With r2SCAN+rVV10, we obtain for monoclinic Ba2Li2HfS5 (C2/m) a formation energy from the elements of -2.09 eV atom⁻¹. Calculations on rhombohedral HfV3O6 (R-3) (biaxially strained by -1.6% in the (0001) plane) with HSE06 yield a (0001) out-of-plane strain of 1.239 %. With MACE-MPA-0 (machine-learned potential), we obtain for tetragonal Sc2FeGa4Sn2 (I4/mmm) a lowest zone-center optical phonon frequency (negative if imaginary) of 43.08 cm⁻¹. With MACE-MPA-0 (machine-learned potential), we obtain for cubic AgCu7 (Fm-3m) (remark: without LO-TO splitting) a highest phonon wavenumber at q = 0 (without LO–TO splitting) of 244 cm⁻¹. Calculations on tetragonal K2MnF5 (P4/mmm) with PBEsol+DMFT (remark: not the ground state) yield a theoretical energy gap of 2.88 eV. Calculations on rhombohedral Nb2Co3Sn2 (R3m) with PBEsol+DMFT yield a maximum PM-phase persistent d-shell moment of 0.929 Bohr magnetons, a max. d-shell μ_inst of 1.752 Bohr magnetons and a m*/m_band of 2.185. Calculations on Nb2Pd (Fmmm) with r2SCAN yield a transverse acoustic velocity v_T in polycrystalline form of 2.615 km/s and a Debye temperature Θ_D from the average sound velocity of 341.8 K. With LAK, we obtain for trigonal NbSnPtS6 (P3m1) (P = 2 GPa) a density of electronic states g(E) within roughly 0.2 eV on either side of the Fermi level of 0.257 states/eV per atom. With DSH, we obtain for p-chloranil (C6Cl4O2) ((001)-plane biaxial strain: +1.5%, cell clamped out of plane) a theoretical E_g (direct) of 4.531 eV. Calculations on In5AlP6 (Pm) (+2.25% biaxial strain in the (010) plane) with r2SCAN yield a directional harmonic mean hole mass ⟨1/m_h*⟩⁻¹ of 0.194 m0, a strain energy of 10.94 meV/atom and an average in-plane stress (tensile positive) of 3.103 GPa. With r2SCAN, we obtain for trigonal Sn2Pb2SSe3 (P3m1) (P = 3 GPa) (remark: doubtful) an average electron effective mass of 0.21 m0. Calculations on tetragonal Pb4SnS3Se2 (I4/mmm) (under uniaxial strain of -1% in the [110] direction) with PBEsol yield a mean atomic volume of 26.2 Å^3/atom. With r2SCAN, we obtain for tetragonal SrEu4Mg (P4/mmm) a net magnetization of 5.24 μ_B/atom. Calculations on orthorhombic Mg6Pd8ZnCd (Cmmm) with r2SCAN yield a density ρ of 7.822 g cm⁻³, a mean nearest-neighbour distance of 2.715 angstrom, a cell parameter a of 6.037 angstrom, a unit cell dimension b of 13.71 angstrom, a cell parameter along the c axis of 6.028 angstrom and a ⟨d⟩ from the Pd site to its 12 NNs of 2.830 angstrom. Calculations on orthorhombic In3B2SbAs4 (Imm2) with HSE06 yield a density of electronic states g(E) within roughly 0.2 eV on either side of the Fermi level of 0.065 states/eV per atom. With LDA, we obtain for trigonal Hf2Zr3N4 (P-3m1) (remark: doubtful: it includes the strain energy of another functional's geometry) a formation energy from the elements of -1.92 eV atom⁻¹. With PBEsol, we obtain for tetragonal Ba2RuPbS6 (P4/mmm) (P = 2 GPa) (remark: doubtful) a spin polarization near the Fermi level of -41.67 %. With PBEsol, we obtain for cubic Ir7Ga (Fm-3m) a polycrystalline longitudinal sound velocity of 5.374 km/s, a transverse acoustic velocity v_T in polycrystalline form of 3.020 km/s and a Debye temperature Θ_D from the average sound velocity of 414.8 K. With r2SCAN, we obtain for monoclinic Lu6Se5 (C2/m) a cell parameter a of 6.806 angstrom, a unit cell dimension b of 11.78 angstrom, a cell parameter along the c axis of 6.793 angstrom, a density ρ of 9.385 g cm⁻³, a mean nearest-neighbour distance of 2.784 angstrom and a lattice parameter β (conventional cell) of 110.1 °. With GAM, we obtain for rhombohedral MgCd2ZnTe4 (R3m) (R3m-ordered, unlike-pair fraction 30%) a directional harmonic mean hole mass ⟨1/m_h*⟩⁻¹ of 0.287 m0. Calculations on monoclinic Ge2ZrSnO6 (Pm) with SevenNet-l3i5 (machine-learned potential) yield a lowest zone-center optical phonon frequency (negative if imaginary) of -220.4 cm⁻¹. With MACE-MPA-0 (machine-learned potential), we obtain for tetragonal FeIr2Al3 (P4/mmm) a C44 of 133.3 GPa, a Poisson's ratio ν_H in the Hill approximation of 0.270, a polycrystalline longitudinal sound velocity of 5.982 km/s, a transverse acoustic velocity v_T in polycrystalline form of 3.358 km/s and a Debye temperature Θ_D from the average sound velocity of 473.6 K. With r2SCAN, we obtain for V2Ir5Mn (Amm2) (on the lattice of Ta2Ir5Mn) (remark: doubtful) a mean nearest-neighbour distance of 2.719 angstrom and a ⟨d⟩ from the V site to its 12 NNs of 2.762 angstrom. Calculations on Pt2ZnIn2 (P-3m1) (at 8 GPa) with PET-MAD-S 1.6 (machine-learned potential) yield a bulk modulus K of 166 GPa.